With LAK, we obtain for ZrTiO$_{4}$ (space group P2$_{1}$/c, #14) a harmonic average of the effective mass of holes over crystal directions of 2.475 m0.
Calculations on Ag$_{10}$P$_{2}$S$_{8}$ICl$_{3}$ (space group Cm, #8) with WC (remark: doubtful) yield a harmonic average of the effective mass of holes over crystal directions of 2.202 m0.
Calculations on MgSiAsP (space group I2$_{1}$2$_{1}$2$_{1}$, #24) with DFT (PBEsol) yield a harmonic average of the effective mass of holes over crystal directions of 0.278 m0, a G$_{Hill}$ of 29.33 GPa, a VRH-averaged elastic modulus E of 76.97 GPa, a highest Γ-point phonon frequency of the simulation cell of 464.3 cm^-1, a ΔH$_{mix}$ relative to MgSiP$_{2}$ (I$\bar{4}$2d) and MgSiAs$_{2}$ (I$\bar{4}$2d) of 4.478 meV/atom and a VRH Poisson's ratio of 0.312.
With DFT (PBE), we obtain for Hf2SnGeO8 (space group Immm) a harmonic average of the effective mass of holes over crystal directions of 1.726 m0, a G$_{Hill}$ of 98.76 GPa, a VRH-averaged elastic modulus E of 253.6 GPa, a highest Γ-point phonon frequency of the simulation cell of 759.1 cm^-1, a ΔH$_{mix}$ relative to HfSnO$_{4}$ (Cmmm) and HfGeO$_{4}$ (Cmmm) of 4.354 meV/atom and a VRH Poisson's ratio of 0.284.
Calculations on Na$_{3}$AsS$_{2}$Se$_{2}$ (space group P2$_{1}$, #4) with vdW-DF2 yield a harmonic average of the effective mass of holes over crystal directions of 1.013 m0.
Calculations on Zn$_{2}$Cd$_{2}$Te$_{3}$Se (space group R3m, #160) with DFT-LDA yield a harmonic average of the effective mass of holes over crystal directions of 0.178 m0.
Calculations on a two-dimensional crystal of 4H-CdI$_{2}$ (1-layer) with PBEsol+D3(BJ) yield a harmonic average of the effective mass of holes over crystal directions of 0.755 m0.
Calculations on Zn5SeTe4 (space group I-4) with DFT (PBEsol) yield a harmonic average of the effective mass of holes over crystal directions of 0.190 m0, a G$_{Hill}$ of 24.91 GPa, a VRH-averaged elastic modulus E of 64.48 GPa, an elastic tensor component C$_{11}$ of 79.67 GPa and an elastic tensor component C$_{12}$ of 34.91 GPa.
Calculations on InScN$_{2}$ (space group C2/m, #12) with DFT (PBEsol) (remark: doubtful) yield a harmonic average of the effective mass of holes over crystal directions of 0.595 m0.
Calculations on In3AlGa2Se6 (space group Cm) with r²SCAN+rVV10 (remark: doubtful: it relaxed to a cell whose proportions differ from the given one's by over 8%) yield a harmonic average of the effective mass of holes over crystal directions of 0.315 m0.
With BLYP, we obtain for ScLaO$_{3}$ (space group R$\bar{3}$c, #167) a harmonic average of the effective mass of holes over crystal directions of 0.862 m0.
Calculations on RbAlHf2O6 (space group P4/mmm) with DFT (PBE) (remark: doubtful) yield a harmonic average of the effective mass of holes over crystal directions of 2.696 m0.
With DFT (PBE), we obtain for AlInScN$_{3}$ (space group P3m1, #156) (remark: doubtful) a harmonic average of the effective mass of holes over crystal directions of 0.709 m0.
With DFT (PBE), we obtain for InAlSc$_{2}$O$_{6}$ (space group R3, #146) (remark: doubtful) a harmonic average of the effective mass of holes over crystal directions of 1.858 m0.
With DFT (PBE), we obtain for Al$_{4}$PAs$_{3}$ (space group Cm, #8) a harmonic average of the effective mass of holes over crystal directions of 0.257 m0, a G$_{Hill}$ of 41.58 GPa and a VRH-averaged elastic modulus E of 104.4 GPa.
With PBE+D3(BJ), we obtain for Bi$_{4}$Se$_{3}$SCl$_{4}$ (space group Pm, #6) a harmonic average of the effective mass of holes over crystal directions of 2.722 m0.
Calculations on SnGeS4 (space group P2/m) with PBE+D3(BJ) (remark: doubtful) yield a harmonic average of the effective mass of holes over crystal directions of 1.017 m0.
With r2SCAN meta-GGA, we obtain for Mg$_{2}$SrBa$_{3}$P$_{3}$Cl$_{3}$ (space group Cm, #8) a harmonic average of the effective mass of holes over crystal directions of 0.839 m0.
Calculations on AlInO$_{3}$ (space group Imma, #74) with DFT (PBEsol) yield a harmonic average of the effective mass of holes over crystal directions of 1.508 m0.
Calculations on a two-dimensional crystal of GaIn$_{3}$Te$_{2}$Se$_{2}$ (space group Cm, #8) (1-layer) with PBE+D3(BJ) yield a harmonic average of the effective mass of holes over crystal directions of 0.268 m0.
Calculations on a two-dimensional crystal of GaInSe$_{2}$ (space group P$\bar{3}$m1, #164) (number of layers: 4) with PBE+D3(BJ) yield a harmonic average of the effective mass of holes over crystal directions of 1.659 m0.
With DFT (PBEsol), we obtain for SnGeF4 (space group C2221) a harmonic average of the effective mass of holes over crystal directions of 1.764 m0 and a ΔH$_{mix}$ relative to SnF$_{2}$ (P41212) and GeF$_{2}$ (P41212) of -1.146 meV/atom.
With mBJ, we obtain for Mg2CdSnZn4O8 (space group P1) a harmonic average of the effective mass of holes over crystal directions of 2.289 m0.
With PBE+SOC, we obtain for 2H-WTe2 (space group P63/mmc) a harmonic average of the effective mass of holes over crystal directions of 0.397 m0.